| Crystal | Symmetry | Case | Theory | Remark | Result |
|---|---|---|---|---|---|
| ordered CsPbCl$_{1.5}$Br$_{1.5}$ | P-4m2 | +2% biaxial strain in the (001) plane, other dimensions held | DFT (PBEsol) | - | hole effective mass (harmonic mean over directions) 0.174 m0; strain energy 5.089 meV per atom; average in-plane stress (tensile positive) 1.084 GPa |
| ScTaO4 | I-4m2 | - | DFT (r2SCAN) | - | hole effective mass (harmonic mean over directions) 1.868 m0 |
| Pb$_{3}$TeO$_{6}$ | P2$_{1}$/m | - | rev-vdW-DF2 | doubtful | hole effective mass (harmonic mean over directions) 2.133 m0 |
| ordered Sn$_{0.75}$Si$_{0.25}$O$_{2}$ | C2/m | - | DFT (PBE) | - | hole effective mass (harmonic mean over directions) 1.635 m0 |
| Sb2SeTe2 | - | sheet, +2.25% biaxial strain in its plane | DFT (PBE) | - | hole effective mass (harmonic mean over directions) 0.698 m0 |
| CaMgNF | I-4m2 | - | PBE+rVV10L | - | hole effective mass (harmonic mean over directions) 0.898 m0 |
| HfGeSi$_{4}$N$_{8}$ | R3m | -3% biaxial strain in the (10-10) plane | optB88-vdW | - | hole effective mass (harmonic mean over directions) 0.781 m0 |
| rocksalt sodium bromide | - | - | RPBE | - | hole effective mass (harmonic mean over directions) 1.218 m0 |